Simulation summary

Q: What does r²SCAN give for the (1 0 0) facet of Li4(C2)(CN2) (space group P4/mmm) (remark: perhaps lowered by a distortion)?
A: The E_surf is 0.4 J m⁻².

Task: estimate the r²SCAN result for a CoNi2B(1 1 0) slab (space group Pnma).
Answer: E_surf 2.4 J m⁻²

Task: estimate the r²SCAN result for a Hf2ReIr(3 1 1) slab (space group P4/mmm).
Answer: E_surf 2.9 J m⁻²

Q: What does GGA-PBEsol give for the (001) surface of TaNbB2 (space group Amm2)?
A: The E_surf is 3.8 J m⁻².

Task: estimate the r²SCAN result for a La23RuO24(O2)12(0 1 0) slab (space group Pm) (remark: perhaps lowered by a distortion).
Answer: E_surf 1.0 J m⁻²

Task: estimate the r²SCAN+U result for a V2SiO4(3 1 0) slab (space group Fd-3m).
Answer: E_surf 2.0 J m⁻²

Task: estimate the r²SCAN result for a Co14Al(2 1 0) slab (space group P42/mnm).
Answer: E_surf 2.3 J m⁻²

Task: estimate the r²SCAN result for a NiAs-type NbS(20-21) slab.
Answer: E_surf 1.0 J m⁻²

Q: What does r²SCAN give for a Zr2Nb2Mn3Fe3Si2(20-23) slab (space group P-6m2)?
A: The E_surf is 2.4 J m⁻².

Q: What does r²SCAN give for a Zr2RhB6(0 4 1) slab (space group Pbam)?
A: The E_surf is 2.1 J m⁻².

Task: estimate the r²SCAN result for a Ca2ThO3(10-10) slab (space group P63/mmc).
Answer: E_surf 1.0 J m⁻²

Task: estimate the r²SCAN result for the (010) surface of Ca3TeO6 (space group P21/c).
Answer: E_surf 1.4 J m⁻²

Task: estimate the r²SCAN result for a Zr2Fe3Co(10-17) slab (space group R-3m).
Answer: E_surf 2.4 J m⁻²

Task: estimate the r²SCAN result for the (11-21) surface of La5Sn3C (space group P63/mcm).
Answer: E_surf 0.8 J m⁻²

Q: What does r²SCAN+rVV10 give for an ordered MgSn0.5Si0.5P2(2 0 1) slab (space group P1)?
A: The E_surf is 0.9 J m⁻².

Q: What does r²SCAN give for the (001) surface of HgScO2 (space group C2/m)?
A: The E_surf is 0.6 J m⁻².

Q: What does r²SCAN give for a BaCu2P4(0 1 3) slab (space group Fddd)?
A: The E_surf is 0.6 J m⁻².

Q: What does r²SCAN give for a Ca2PtSi3(1 1 0) slab (space group Fmmm)?
A: The E_surf is 1.1 J m⁻².

Q: What does r²SCAN give for a Lu5CdSc5SiO18(1 1 0) slab (space group Pc)?
A: The E_surf is 1.3 J m⁻².

Q: What does r²SCAN give for a MnFe3Co4(1 1 0) slab (space group Im-3m)?
A: The E_surf is 2.7 J m⁻².

Q: What does r²SCAN+rVV10 give for a LiSn2Te3(0 0 1) slab (space group P4/mmm)?
A: The E_surf is 0.3 J m⁻².

Q: What does r²SCAN give for a MgNiIr4Zn2(0 1 0) slab (space group Pmn21) (non-spin-polarized)?
A: The E_surf is 1.7 J m⁻².

Q: What does r²SCAN give for a Ga2Al7(0 3 1) slab (space group Immm)?
A: The E_surf is 0.8 J m⁻².

Task: estimate the r²SCAN result for a weberite-type Ag2Te2O7(0 0 1) slab.
Answer: E_surf 0.8 J m⁻²